Simulation summary

ZnTa2O6(001) (space group Pbcn, orthorhombic) (terminated by 2 O over O, from the bulk band edges) was studied in HSE06, where its electron affinity χ equals 4.05 eV.
Within r2SCAN, the interchange of one In atom and one Pd atom in ZrAl3-type Pd3In (charge: 0) is found to have a formation energy of a pair of neighbouring anti-site defects of 0.92 eV.